Calculated properties

Compound  Space group  Case  Theory  Remark  Result
the gas-phase dissociative ionization e⁻ + GaMe2F → GaMeF⁺ + CH3 + 2 e⁻  -  -  PBE0-D3(BJ)//ωB97X-D3(BJ)  not checked against measurements  thermodynamic threshold (T = 0 K) 10.41 eV
OSG network (SiCOH) of composition Si27C18O45H54 with 1.5 silicon atoms per CH3 group  -  one CO2 molecule, at one cell's lowest site, centred 2.52 Å from the nearest atom of the undisturbed glass, closest contact O to H 2.55 Å, at rest  r2SCAN+rVV10  the glass is a bond-switching model  guest harm. vib. freq. (7th highest, glass fixed) 100 cm⁻¹; guest harm. vib. freq. (8th highest, glass fixed) 80 cm⁻¹; guest harm. vib. freq. (9th highest, glass fixed) 80 cm⁻¹
beta1-Ni3Si  -  -  HSE  not checked against measurements; this method has a lower state, which isn't used  ρ₀ × λ, isotropic constant electron mean free path 32.6 ×10⁻¹⁶ Ω m²
the gas-phase reaction AlCl2(OMe) → AlCl2 + OMe  -  -  ωB97M-V//PBE0-D3(BJ)  not checked against measurements  bond-breaking enthalpy at 298 K 469.3 kJ mol⁻¹; reaction free energy at 298 K and 1 bar 422 kJ mol⁻¹; reaction free energy at 500 K and 1 bar 388 kJ mol⁻¹; reaction free energy at 700 K and 1 bar 354 kJ mol⁻¹
gas-phase reaction Pt(acac)2 → Pt(acac)(CH3) + CH3C(O)CHCO  -  acac: acetylacetonate  transition-state theory on ωB97M-V//PBE0-D3(BJ) with Lindemann falloff  this method missed its lab check on main-group rates; the saddle lies below the separated products; a bond opens before this saddle, over an unknown barrier  log10 of the upper-bound first-order rate constant (s⁻¹) at 300 °C under 100 Pa of N2 -5.2
dissociation of CHFBr into CHBr and F in the gas phase  -  -  r2SCAN-D4//ωB97X-D3(BJ)  not checked against measurements; a ground state's spin is unsure  dissociation energy at 0 K 4.97 eV
Al(N,N'-dimethylacetamidinate)I2 fragment on Al/Co-terminated CoAl(110)  -  Me-amd: N,N'-dimethylacetamidinate  RPBE//rev-vdW-DF2  the same calculation in rev-vdW-DF2 missed its lab check; an adsorbate has partly split  adsorption energy (negative values indicate binding) -1.73 eV; E_form (ref. Al(s), CH4(g), NH3(g), HI(g), H2(g)) 0.48 eV
melt-quenched amorphous InGaZnO4 (quench rate 270 K/ps)  -  O atom (bonded to 4 Zn; 3.91 Å from the defect) at interstitial H (charge +1; as a hydroxyl; nearest metals Zn at 2.4 Å, In at 2.6 Å, Ga at 2.6 Å, In at 2.8 Å and In at 2.9 Å)  LAK on r2SCAN geometries  such values missed their lab check; a learned potential made the glass  C_Q(¹⁷O) 2.20 MHz
In2O3 (amorphous)  -  O atom (neighbours In at 2.13 Å (which has 5 O), In at 2.15 Å (6 O), In at 2.51 Å (6 O), In at 2.54 Å (6 O); 1.97 Å from the defect) at an O vacancy (charge +2; the missing O was bonded to 4 In; nearest metals In at 2.0 Å, In at 2.4 Å, In at 2.5 Å, In at 2.7 Å and In at 3.2 Å), 1 eV broadening, energy scale calibrated to ZnO's measured peak  r2SCAN with half a core hole  such values missed their lab check; a learned potential made the glass; includes a lasting rearrangement of the glass  O K-edge absorption onset at a cross section of 0.25 Mb 531.11 eV; centroid energy of the O K-edge absorption spectrum between 528 and 548 eV 537.69 eV; energy of the 1st of 2 peaks in the oxygen K-edge X-ray absorption spectrum 533.1 eV; energy position of oxygen K-edge XANES peak 2 of 2 536.5 eV
gas-phase reaction RuBr2 → RuBr + Br  -  -  a collision-limit estimate on r2SCAN-D4//PBE0-D3(BJ)  not checked against measurements; spin-orbit coupling is treated only roughly  maximum possible log10 k∞ at 200 °C, k∞ in s⁻¹ -23.5; maximum possible log10 k∞ at 300 °C, k∞ in s⁻¹ -16.5; maximum possible log10 k∞ at 400 °C, k∞ in s⁻¹ -11.6
surface step CH3CH2C(O)CCCHCHCH* + O* → CH3CH2C(O)CCCHCHC* + OH* on the (321) face of molybdenum  -  -  optB88-vdW//rev-vdW-DF2  not checked against measurements  reaction energy at infinite separation of the adsorbed species 0.22 eV
single Ca atom on unsupported graphene with a six-carbon hole (one ring) functionalized with H, one per rim atom on all 6 rim atoms  -  where it lands  r2SCAN+rVV10  this method missed its lab check  out-of-plane distance from the centre plane of the sheet 2.13 Å
a free-standing (001) film of 6 cation layers cut from tetragonal (P42/nmc) ZrO2  -  indexed on a 3.6 × 3.6 × 5.2 Å cell, with 2 × (O replaced by 2 F) on each face per 26 Å² cell  r2SCAN+rVV10  not checked against measurements; it may have no barrier to the lower form; only metastable  interlayer relaxation between cation layers 1 and 2 relative to the bulk (numbered from the surface with the higher vacuum level) 7.2 %; interlayer relaxation between cation layers 2 and 3 relative to the bulk (numbered from the surface with the higher vacuum level) -1.9 %; interlayer relaxation between cation layers 3 and 4 relative to the bulk (numbered from the surface with the higher vacuum level) -1.7 %; interlayer relaxation between cation layers 4 and 5 relative to the bulk (numbered from the surface with the higher vacuum level) -1.7 %; interlayer relaxation between cation layers 5 and 6 relative to the bulk (numbered from the surface with the higher vacuum level) 7.2 %
wurtzite AlN with 12.5% B on the cation sublattice  -  stress-free, one quasi-random Al42B6N48 cell, uniform polarization reversal through the layered hexagonal structure  LDA  the same calculation in r2SCAN+rVV10 missed its lab check; real films switch at far lower fields  homogeneous-switching coercive field from the path's steepest slope, forward 31.6 MV/cm; intrinsic Ec from the steepest slope of the path (backward) 31.6 MV/cm
C  Fd-3m  substitutional Cu impurity (Cu_C), charge -1, spin 1, about C2v symmetry, nucleus: Cu with 8 C at 1.76 to 2.49 Å, part of the defect and with the most spin  PBEsol on HSE06 geometries  transition-metal guests' couplings missed their lab check; much of the isotropic part may be the PAW potential's error; the orbital term is left out, and may be large  isotropic hyperfine coupling constant a_iso for ⁶³Cu -20.8 MHz
gas-phase reaction SiH3CH3 → CH4 + SiH2  -  -  transition-state theory on PBE0-D3(BJ) with Lindemann falloff  the same calculation in ωB97M-V missed its lab check on main-group rates  log10 of the pressure-dependent rate constant in s⁻¹ at 300 °C and 100 Pa of N2 -12.4
4H-SiC  P63mc  Co on Si's site, 4H polytype, charge 0, spin 1/2, on the hexagonal site of Si, about Cs symmetry, nucleus: C with 3 Si at 1.88 to 1.90 Å and 1 Co at 1.93 Å, 1.93 Å from the atom with the most spin  PBEsol on HSE06 geometries  may be spin-contaminated  isotropic HFCC for ¹³C -7.59 MHz; ¹³C anisotropic hyperfine parameter b (A∥ = a + 2b) -2.40 MHz; spin density integrated over the atom's Voronoi cell 0.004 electrons
aluminum-doped SiGe (F-43m) with a dopant concentration of 7.3×10²⁰ atoms/cm³ (3.12% of the silicon replaced)  -  ordered alloy, periodic array of neutral dopants, at the undoped r2SCAN lattice, no spin-orbit coupling  TASK on r2SCAN geometries  not checked against measurements  zone-folding-corrected Fermi velocity ratio vF(doped)/vF(undoped band) 0.98; unfolded spectral weight at the Fermi level 93 %; Al-projected weight of the band at EF 2.3 %; site-projected band weight at the Fermi surface (replaced atom, before doping) 1.2 %
Ru  P63/mmc  interstitial N at the prismatic ⟨a⟩ edge dislocation, Burgers vector 1/3⟨11-20⟩, line along [0001], glide plane (1-100), one defect per 8.5 Å of line  GGA-PBEsol  -  dNN(N) in the bulk 1.99 Å; Löwdin charge of N in the bulk -0.60 e
amorphous In-Ga mixed oxide with a molar In-to-Ga ratio of 3:1  -  Ga atom (neighbours O at 1.84, 1.84, 1.90 and 1.93 Å; nearest metal In at 3.03 Å), defect-free, quenched sample 3  HSE06 ΔSCF on r2SCAN geometries  not checked against measurements; a learned potential made the glass  EB(Ga 2p) − ⟨EB(Ga 2p, defect-free film)⟩ 0.31 eV
fluorinated (10-10)-oriented wurtzite ZnO, fluorine areal density 11.9×10¹⁴ cm⁻²  -  reaction Zn(OCH3)* + F* → Zn vacancy + ZnF(OCH3)(g) at a top Zn atom (originally bonded to 4 F and 1 O), 1.34 nm² cell  RPBE//r2SCAN+rVV10  not checked against measurements; the surface is metastable, as it has a lower form  etch product desorption energy 1.60 eV
interstitial boron at the (310)[001] Σ5 symmetric tilt grain boundary of fluorite CoSi2  -  one solute atom per 0.89 nm²  r²SCAN  not checked against measurements  segregation energy for the energetically preferred site, interstitial solute in bulk CoSi2 as reference (negative = stable segregation) -2.69 eV
amorphous multicomponent oxide with In, Ga and Zn cations in a mole ratio of 10:1:1  -  In atom (bonded to 4 O; to 5 O without the defect; 3.07 Å from the defect) at an O vacancy holding one H (charge +1; as H on metal; the missing O was bonded to 4 In; nearest metals In at 2.2 Å, In at 2.2 Å, In at 2.5 Å, In at 3.1 Å and Zn at 3.4 Å)  LAK on r2SCAN geometries  such values missed their lab check, which had only other elements; a learned potential made the glass  QCC C_Q for In-115 -336 MHz
gas-phase ion-pair formation e⁻ + SiMe3(StBu) → SiMe3⁺ + StBu⁻ + e⁻  -  -  PBE0-D3(BJ)//ωB97X-D3(BJ)  not checked against measurements  thermodynamic threshold (T = 0 K) 8.04 eV
amorphous multicomponent oxide with In, Ga and Zn cations in a mole ratio of 4:1:1  -  In atom (bonded to 5 O; 2.65 Å from the defect) at interstitial H (charge +1; as a hydroxyl; nearest metals Zn at 2.5 Å, In at 2.6 Å, Ga at 2.6 Å, In at 2.7 Å and In at 3.0 Å)  r²SCAN  not checked against measurements; a learned potential made the glass; without the cell's charged background, about 0.2 eV higher per unit of positive charge; with the core hole its sign may differ  initial-state chemical shift of the In 1s binding energy from its mean in the defect-free film -0.13 eV; ΔEB(In 1s, initial state) with respect to the same site in the defect-free cell -0.14 eV
amorphous SiO2 with 4.1 OH per 100 Å² of surface  -  MoO2Cl2 adsorbed on a full inhibitor layer of (3-aminopropyl)triethoxysilane (bound by APTES + H* → SiC7H18NO2* + C2H6O; 1.4 per nm²), less one molecule per cell,, 1.45 nm² cell  transition-state theory on ωB97M-V//r2SCAN+rVV10  not checked against measurements; one patch of a glass that a learned potential made; the slab has a lower form; with estimated vibrations  Arrhenius E_des for intact molecular desorption at 400 °C 1.23 eV; log10 of the molecular desorption rate constant in s⁻¹ at 250 °C 6.1; log10 of the molecular desorption rate constant in s⁻¹ at 400 °C 8.8; log10 of the molecular desorption rate constant in s⁻¹ at 550 °C 10.4
gas-phase dissociative ionization e⁻ + GeMe3(NSi2H6) → GeMe3 + NSi2H6⁺ (rearranged) + 2 e⁻  -  -  PBE0-D3(BJ)//ωB97X-D3(BJ)  not checked against measurements  thermodynamic threshold (T = 0 K) 9.91 eV
O2* on Ir(111) at an acac precoverage of 3.1 nm⁻²  -  1.61 nm² cell, acac: acetylacetonate  optB88-vdW//rev-vdW-DF2  the same calculation in rev-vdW-DF2 missed its lab check on clean surfaces; the layer rearranges into a lower form than its reference; an adsorbed state may be short-lived; the layer has a lower arrangement that the search missed; the search may have missed a lower arrangement of the layer; the clean surface's cell may differ in width  coverage-induced change in adsorption energy from the clean surface (positive if weaker) 0.12 eV
aqueous cleavage of the Si-Si bond of Si(BH3⁻)(SiH3)(OH)-SiH3 (a cluster model of silicon with boron) by HF  -  3 further explicit waters, etchant at 1 mol/L, an alternative to the lowest path found, associative path  ωB97M-V/C-PCM//B3LYP-D4  this method missed its lab check  ΔG‡(25 °C, largest rise from reactants or any earlier minimum) 112.3 kJ mol⁻¹
substrate-free Hf0.5Zr0.5O2 film 8 cation layers thick, cut parallel to the (011) plane of the monoclinic P21/c crystal  -  Hf and Zr in alternate planes, with 5 H2O taken up on each face per 38 Å² cell  r2SCAN+rVV10  not checked against measurements  surface stress along the 5.11 Å cell edge (tensile positive) -1.06 N/m; transverse surface stress (90° to the 5.11 Å cell axis, tensile > 0) -0.05 N/m; surface shear stress magnitude along the 5.11 Å cell vector 0.43 N/m
gas-phase reaction [B(NH2)3]2 → 2 B(NH2)3  -  -  r2SCAN-D4//PBE0-D3(BJ)  not checked against measurements; the dimer is a loose pair  enthalpy change of dissociation at 298 K 16.1 kJ mol⁻¹
MgO  Fm-3m  Li-vacancy pair (Li_Mg–Va_Mg), in its lowest form at each charge  r²SCAN  the supercell may bias an open shell's anisotropy; not checked against measurements  lower bound over defect orientations of the formation energy change per unit tensile biaxial strain in the (001) plane, defect charge 0 -90 meV/%; (dE_f/dε_∥)_max over orientations, (001) biaxial strain, tension positive, q = 0 19 meV/%; lowest slope of formation energy vs. tensile strain among defect orientations, uniaxial stress along [110], charge 0 -43 meV/%; strain derivative of the defect formation energy for uniaxial stress along [110] (tensile strain positive), charge state 0, maximum over defect orientations 51 meV/%